DFT results

α-cristobalite SiO2(101) with 4.9 single silanols per nm², reaction O-Al(OH)(OiPr)* + H2O → O-Al(OH)2* + iPrOH (co-reactant's ligand exchange; following O-H* + AlMe2(OiPr) → O-AlMe(OiPr)* + CH4 and then O-AlMe(OiPr)* + H2O → O-Al(OH)(OiPr)* + CH4; the grafted Al is bonded to one O and one OH of the surface), 1.63 nm² cell by transition-state theory on HSE06-D3(BJ)//r2SCAN+rVV10 with a ωB97M-V cluster correction (remark: r2SCAN+rVV10 missed its lab check on barriers; the products lie above the transition state) -> log10 of the first-order rate constant in s⁻¹ for barrier crossing from the adsorbed state at 100 °C 8.6, log10 of the first-order rate constant in s⁻¹ for barrier crossing from the adsorbed state at 200 °C 9.5, log10 of the first-order rate constant in s⁻¹ for barrier crossing from the adsorbed state at 300 °C 10.1, log10 of the first-order rate constant in s⁻¹ for barrier crossing from the adsorbed state at 400 °C 10.5
unsupported 6-cation-layer (100) slab cleaved from ferroelectric o-HfO$_{2}$ (Pca21), polar axis along c, 1 × 2 lateral supercell, bare slab, 1 Ce_Hf substitutionals per 51 Å² cell, dopants in the second cation layer by one-shot HSE06 on r2SCAN+rVV10 orbitals and geometries (remark: not checked against measurements; the k-mesh can miss a band edge) -> ionisation energy at the face closer to the dopants 8.33 eV, energy from the valence band maximum to the vacuum level at the far face 8.44 eV, E$_{vac}$ − E$_{CBM}$ at the surface near the dopants 3.75 eV, electron affinity χ on the far side of the film 3.86 eV, calculated band gap E$_{g}$ (counting any surface states) 4.58 eV
zincblende ZnS(110) surface with one H$_{2}$S adsorbed per surface Zn atom and 1/3 of the molecules dissociated to SH + H, band of the S-H stretch of weakly hydrogen-bonded SH2 bonded to Zn (the highest in wavenumber of 4 such; one mode per cell), cell covering 1.2 square nanometres by r2SCAN+rVV10 -> ν̃_harm 2449 cm^-1, harmonic vibrational frequency upon H-to-D isotopic substitution 1760 cm^-1
non-crystalline Ga-Zn oxide of metal composition Ga:Zn = 5:1, O atom (bonded to 1 Ga and 2 Zn; 3.95 Å from the defect) at an O vacancy (charge 0; the missing O was bonded to 3 Ga; nearest metals Ga at 1.5 Å, Ga at 1.6 Å, Ga at 2.8 Å, Ga at 3.1 Å and Ga at 3.7 Å) by DFT-r2SCAN (remark: not checked against measurements; a learned potential made the glass; with the core hole its sign may differ) -> O 1s BE shift (initial state only) vs. mean O BE of the defect-free film -0.27 eV, O 1s binding energy shift in the initial-state approximation, relative to the same atom without the defect 0.01 eV
N-doped 2H-MoS$_{2}$ (P63/mmc) with 1.56% of S sites substituted (5.8×10²⁰ cm⁻³), bulk layered material, ordered neutral dopants, lattice constants fixed at pristine r2SCAN+rVV10 values, SOC neglected by TASK on r2SCAN+rVV10 geometries (remark: not checked against measurements) -> energy of the conduction valley at K relative to the valley between Γ and K (undoped host) -0.071 eV, change on doping in the energy of the conduction valley at K relative to the valley between Γ and K -0.065 eV
CuAu-ordered GaAlAs$_{2}$, Ga-site K, ordered alloy by DFT-r2SCAN (remark: this charge state isn't settled) -> Q$_{Bader}$(K), q = +2 0.77 e, Q$_{Bader}$(K), q = 0 0.74 e
aqueous conversion of [Pb(CH2N5)(OH)(H2O)3] (roughly square pyramidal, singlet, ligand bound by 1 ring N) to [Pb(CH2N5)(OH)(H2O)] (trigonal pyramidal, singlet, ligand bound by 1 ring N), balanced by liquid water; ligand, in any protonation state: 5-aminotetrazolate by r2SCAN-D4/SMD//B3LYP-D4 with no outer waters (remark: not checked against measurements) -> change in standard Gibbs free energy at 25 °C -4.1 kJ mol⁻¹
(010)-oriented β-Ga$_{2}$O$_{3}$ with a hydroxylated surface (terminal OH: 5.8 × 10¹⁴ cm⁻², bridging OH: 5.8 × 10¹⁴ cm⁻²), Ga atom (in C4H10GaO3; bonded to 2 C, and to 2 O of the surface) of the adsorbed product of the step O-GaEt2* + O3 → O-GaEt(CH2CH2-OOOH)* (earlier: GaEt3 binds at O-H and loses Et as C2H6), surface concentration Γ = 0.73 nm⁻² by r2SCAN ΔSCF on r2SCAN+rVV10 geometries (remark: its lab check passed, but had no case like this; the product may have lower forms) -> ΔBE(Ga 2p3/2) vs. the substrate peak -0.45 eV, initial-state term of ΔE$_{B}$(Ga 2p3/2) relative to the substrate line -0.14 eV, final-state term of ΔE$_{B}$(Ga 2p3/2) relative to the substrate peak -0.31 eV
bare GaSb(110), reaction Ga(C2H5)3(g) → Ga(C2H5)2* + C2H5* (dissociative adsorption; Ga(C2H5)2 goes to the Sb atom and C2H5 to the Ga atom) at two bonded surface atoms (bare Ga and bare Sb), cell cross-section 1.58 nm² parallel to the surface by RPBE//r2SCAN+rVV10 (remark: r2SCAN+rVV10 missed its lab check on barriers) -> E$_{a}$ (relative to the adsorbed state) 0.36 eV, ΔE‡ measured from the infinitely separated reactants 0.61 eV, activation energy of the reverse reaction 0.56 eV, ΔE‡_overall, largest rise from any state to a subsequent one 0.61 eV
HfO2 (space group Pca21), Al on Hf's site next to Al on Hf's site, charge -1, spin 1/2, about C1 symmetry, nucleus: O with 1 Al at 1.86 Å and 1 Hf at 2.20 Å, with the most spin by DD-PBE0 on HSE06 geometries (remark: this charge is never the stable one; the electron may be partly the host's own) -> ¹⁷O isotropic hyperfine coupling constant -44.5 MHz, axial component of the ¹⁷O hyperfine tensor, (A∥ − A$_{iso}$)/2 -111 MHz, C$_{Q}$(¹⁷O) -11.7 MHz, atomic spin population (Voronoi partitioning) 0.713 electrons
Y-Mo co-doped m-HfO$_{2}$ (P21/c), 6.25 cat% Y and 3.12 cat% Mo, zero external stress, random alloy modelled by one Hf$_{29}$Y$_{2}$MoO$_{64}$ SQS by r2SCAN+rVV10 -> mean Y charge state from Bader partitioning, positive for electron loss 2.24 e, mean Hf charge state from Bader partitioning, positive for electron loss 2.72 e, mean Mo charge state from Bader partitioning, positive for electron loss 2.85 e, mean O charge state from Bader partitioning, positive for electron loss -1.35 e
monoclinic zirconium(IV) oxide, defect pair of Zr-site Ge and Zr-site Hf, q = -1, S = 1/2, approximately C1 symmetry by PBEsol on HSE06 geometries (remark: this charge is never the stable one) -> sum of Ge atomic spin populations 0.43 electrons, sum of Hf atomic spin populations 0.00 electrons, sum of O atomic spin populations 0.49 electrons, sum of Zr atomic spin populations 0.08 electrons